Calculated properties

α-cristobalite SiO$_2$(101) surface with 4.9 single silanol groups per nm², band of the Hf-O stretch of O bonded to Hf and Si (mixed with the symmetric Si-Cl stretch of Cl bonded to Si; skeletal bend at Si bonded to three Cl and O; one mode per cell) at the reacting site after the step Hf-O-H* + SiCl4 → Hf-O-SiCl3* + HCl (earlier: HfCl4 binds at O-H and loses Cl as HCl, then H2O replaces the grafted group's Cl with OH, releasing HCl (three times)), 1.6 nm² cell by PBEsol (remark: another conformer than in r2SCAN+rVV10; the product may have lower forms) → mean length of the stretching bonds 1.953 Å